DFT-r2SCAN run on glassy InGaZnO4, O atom (bonded to 2 In and 2 Zn; to 2 In and 1 Zn without the defect; 3.18 Å from the defect) at interstitial H (charge +1; as a hydroxyl; nearest metals Zn at 2.3 Å, Zn at 2.3 Å, Zn at 2.5 Å, In at 2.6 Å and Ga at 2.9 Å) (remark: not checked against measurements; a learned potential made the glass; without the cell's charged background, about 0.2 eV higher per unit of positive charge; with the core hole its sign may differ) finished: initial-state O 1s binding-energy shift (relative to its element's mean in the defect-free film) = -0.22 eV, initial-state O 1s binding-energy shift (relative to the same atom without the defect) = 0.11 eV